Sn on Ga's site next to interstitial H in InGaZnO4 (space group P2/m) (with its cations ordered, net spin 1 μB at charge +1 and 0 μB at charge 0, in a metastable form at charge +1) was studied in r²SCAN (remark: one charge is never the lowest (negative U); the pair isn't bound at some charges; such values missed their lab check), where its relaxation energy in charge state +1, from the equilibrium geometry of charge state 0 equals 0.75 eV, its Huang-Rhys parameter for charge state +1, from the relaxed geometry of charge state 0 equals 27, its effective vibrational quantum ħΩ at charge +1 along the generalized coordinate Q between charge states +1 and 0 equals 21 meV, its relaxation energy in charge state 0, from the equilibrium geometry of charge state +1 equals 1.17 eV, its Huang-Rhys parameter for charge state 0, from the relaxed geometry of charge state +1 equals 31 and its effective vibrational quantum ħΩ at charge 0 along the generalized coordinate Q between charge states +1 and 0 equals 33 meV.

Within HSE06 ΔSCF on r²SCAN+rVV10 geometries, an O atom (in C6H20HfLaN3O2; bonded to Hf and La) of the adsorbed product of the step La-O-H* + Hf(NMe2)4 → La-O-Hf(NMe2)3* + HNMe2 (earlier: LaCp3 binds at O-H and loses Cp as CpH, then H2O replaces the grafted group's Cp with OH, releasing CpH (twice)) on α-cristobalite SiO2 (101) with silanol number αOH = 4.9 nm⁻² (single silanols) (coverage 0.61 per nm²) (remark: not checked against measurements; the product may have lower forms) is found to have an EB(O 1s) − EB(O 1s of O bonded to 2 H in gas-phase H2O) of -5.10 eV.

the reaction Mo(PF3)6(g) + 18 CH3CH(CH3)OH(g) → Mo(s) + 18 CH3C(CH3)O(g) + 6 PH3(g) + 18 HF(g) was studied in r²SCAN+rVV10//rev-vdW-DF2 (remark: this method missed its lab check, putting depositions too far uphill), where its ΔEel for the reaction equals 28.17 eV, its Gibbs free energy of reaction at 200 °C and 1 bar partial pressure of each gas equals 6.83 eV, its Gibbs free energy of reaction at 300 °C and 1 bar partial pressure of each gas equals 3.07 eV and its Gibbs free energy of reaction at 400 °C and 1 bar partial pressure of each gas equals -0.69 eV.

Within HISS, an O vacancy with added NH near the a-SiO2/a-InGaZnO4 interface (1.2 Å into the amorphous InGaZnO4 from interface 2) (remark: one site in one model; includes a wider rearrangement of the stack; a lower structure may be missing; not checked against measurements) is found to have an energy released on attaching a gas-phase NH radical with EF midway between the VBM and CBM of amorphous InGaZnO4 of 2.80 eV.

Tricarbonyl(trimethylenemethane)ruthenium adsorbed on amorphous Si3N4 with 4.3 F and 4.3 NH per nm² (1.16 nm² cell) was studied in r²SCAN+rVV10 (remark: one patch of a glass that a learned potential made; the slab has a lower form), where its change in surface dipole moment per simulation cell upon adsorption (positive when its positive end faces outward) equals -0.02 e Å, its zero-point energy (ZPE) contribution to the adsorption energy equals 0.02 eV and its ΔS_ads^harm at 250 °C, 1 bar equals -175 J/(mol K).

Within r²SCAN, a C substitutional on O next to an In substitutional on Hf in baddeleyite-type hafnium oxide (charge +3, at a 3-fold site of O, C1 symmetry, local vibrational mode: the 3rd highest of 3) (remark: its lab check passed, but had no case like this; the structure may be metastable in r2SCAN) is found to have a harmonic isotope shift ν(¹³C) − ν(¹²C) for substitution of the defect C atom of -17.6 cm⁻¹.

Within r²SCAN+rVV10, a C atom (bonded to O, and to Ru of the surface) of intact adsorbed CO on Ru(0001), with a quarter layer of O in hcp hollows (2×2) (coverage 0.99 per nm²) is found to have a carbon–oxygen bond length of 1.15 Å, a C(adsorbate)-Ru(surface) bond distance of 1.89 Å and a vertical position with respect to the top non-H surface atom prior to adsorption of 0.8 Å.

Within HSE06 on r²SCAN+rVV10 geometries, a bilayer of WSSe (S-W-Se from the bottom) on WSe2 in AbA CbC stacking (sites lettered from the bottom, anions in capitals, strained to a common lattice) (remark: not checked against measurements) is found to have a calculated energy band gap of 1.30 eV.